Computed values

Crystal	System	Functional	Bader charge of the Ir atom (defect charge +3) [e]	Bader charge of the Ir atom (defect charge +2) [e]	Bader charge of the Ir atom (defect charge +1) [e]	Bader charge of the Ir atom (defect charge 0) [e]	Bader charge of the Ir atom (defect charge -2) [e]	Bader charge of the Ir atom (defect charge -4) [e]
YAG (Al₅O₁₂Y₃)	substitutional iridium on the aluminum site, Wyckoff 16a site, 6-fold coordinated by O, mean neighbour distance 1.92 Å	DFT (r2SCAN)	2.34	2.11	1.81	1.41	0.41	-0.78